DFT results

Pd₃Na₂S₄ in Fddd / r2SCAN / calculated min. direct gap 0.80 eV
PuPmK₂Te₄ in P2/m / r2SCAN+rVV10 (remark: 4f levels left out) / calculated min. direct gap 0.88 eV / calculated band gap including spin-orbit coupling 0.64 eV
Cs3AcPu2S6 in C2/m / HSE06 / calculated min. direct gap 2.86 eV
Hg₃SbI₃ in Pm / HSE06 / calculated min. direct gap 1.08 eV / calculated band gap including spin-orbit coupling 1.00 eV / calculated minimum vertical band gap in the presence of SOC 1.00 eV